A neutral missing strontium atom (v_{Sr}) in tetragonal STO (space group P4/mmm) (+1.5% biaxial strain in the (001) plane, 30-atom supercell) was studied in DFT-LDA (remark: doubtful), where its total magnetic moment per cell equals 0.257 Bohr magnetons and its highest spin magnetic moment among all atomic sites equals 0.023 Bohr magnetons. Within r2SCAN meta-GGA, cubic RbWO3 (space group Pm-3m) is found to have an a-axis length of 3.968 Å, a density ρ of 8.434 g cm⁻³, a mean distance to the closest neighbouring atom of 2.148 Å and an average distance d_avg from Rb to the 12 nearest atoms of 2.806 Å. Pd2Si (space group P31m) was studied in DFT (PBEsol), where its a-axis length equals 6.471 Å and its c equals 3.445 Å. Within rev-vdW-DF2, monoclinic K2TlLi3I3Br3 (space group Cm) (remark: doubtful: it includes the strain energy of another functional's geometry) is found to have an alloy formation enthalpy from the R3m parent compounds TlLiIBr and KLiIBr of 0.021 meV/atom.